Calculated properties

Crystal; Space group; Theory; Long-wavelength limit of the optical refractive index n_∞; ε_inf; Refractive index n (λ = 589 nm); Δn (long-wavelength limit); 589 nm birefringence; ν_d
monoclinic Gd₂WO₆; -; r2SCAN shifted to the HSE06 gap; 2.09; 4.38; 2.14; 0.077; 0.086; 33
Ce(CN₂)Cl; P2₁/m; r2SCAN shifted to the HSE06 gap; 1.94; 3.77; 1.97; 0.354; 0.375; 47
C₇H₁₀F₆O₄; C2/c; r2SCAN+rVV10 shifted to the HSE06 gap; 1.47; 2.17; 1.48; 0.016; 0.017; 97
C₂₂H₁₆Cd₂N₆O₈; P1̄; r2SCAN+rVV10 shifted to the HSE06 gap; 1.80; 3.24; 1.87; 0.345; 0.428; 11